Simulation summary

At the r2SCAN level, ZnCO$_3$ (space group Pnma) shows a ⟨q$_{Bader}$⟩(Zn) of 1.47 e, a ⟨q$_{Bader}$⟩(C) of 2.38 e and a ⟨q$_{Bader}$⟩(O) of -1.28 e. According to r2SCAN, AlCo$_2$Pr$_2$ (space group C2/c) has an elastic tensor component C$_{46}$ of -3.7 GPa. According to r2SCAN+rVV10, MgSb2H4F16 (space group P-1) has a ΔH$_f$ of -2.41 eV per atom. At the r2SCAN level, NiCo$_3$Sc$_4$ (space group P4/mmm) shows a net magnetization of 0.17 Bohr magnetons per atom. According to r2SCAN+U+rVV10 shifted to the HSE06 gap, MnSmCsBr$_6$ (space group P312) (remark: 4f levels left out) has an absorption threshold for vertical transitions at α = 1 μm⁻¹ of 4.85 eV, a calculated absorption threshold measured from the band-gap energy of 0.15 eV, an absorption threshold for vertical transitions at α = 10 μm⁻¹ of 5.59 eV, a direct optical absorption coefficient α at λ = 589 nm of 0.00 per μm and a photovoltaic efficiency limit of a 0.5 μm film from direct optical transitions of 0.0 %. At the r2SCAN level, Zn$_3$Sr$_4$Si$_5$ (space group P$\bar{6}$m2) shows an Im ε$_{inter}$ at ħω = 0.5 eV of 9.3, an Im ε$_{inter}$ at ħω = 0.75 eV of 5.8, an Im ε$_{inter}$ at ħω = 1 eV of 6.4, an Im ε$_{inter}$ at ħω = 1.25 eV of 17, an Im ε$_{inter}$ at ħω = 1.5 eV of 14 and an Im ε$_{inter}$ at ħω = 2 eV of 13. At the r2SCAN level, the 119Sn Mössbauer spectrum of GdPdSn (space group Pnma) shows a δ(Sn) relative to CaSnO$_3$ or SnO$_2$ of 1.70 mm/s, a QS(Sn) of -0.91 mm/s, an electric field gradient V$_{zz}$ at Sn of 11.0 ×10²¹ V/m² and an EFG asymmetry parameter η at the Sn site of 0.02. According to HSE06, Cu$_2$LaCsP$_2$ (space group P$\bar{3}$m1) has a calculated band gap E$_g$ of 0.00 eV. According to r2SCAN, Ti$_3$YSr$_4$O$_{12}$ (space group Im$\bar{3}$m) has a distance between the nearest titanium and oxygen atoms of 1.87 Å, a distance between the nearest yttrium and oxygen atoms of 2.15 Å and a distance between the nearest strontium and oxygen atoms of 2.84 Å. According to r2SCAN, AuPdLaSi$_2$ (space group I$\bar{4}$m2) has a color coordinate L* of 74, a redness (a*) of 0.00, a b* (CIELAB color) of 0.00 and a CIELAB chroma C* of 0.00. According to r2SCAN, In$_8$Mg$_3$La$_3$ (space group Immm) has an unscreened free-carrier plasma energy ħω_p of 3.00 eV, a minimum unscreened ħω_p over polarizations of 2.53 eV, a lowest volume plasmon energy E$_p$ of 11.63 eV, a plasmonic quality factor −ε$_1$/ε$_2$ at 633 nm of 0.09, an opaque-surface solar absorptance α$_{sol}$ of 38 % and a visible light transmittance of a 10 nm film of 18 %. According to r2SCAN, MnCr$_2$V (space group I4/mmm) has a Re ε$_r$ at 633 nm wavelength of 16 and an imaginary part of the dielectric function at 633 nm of 29.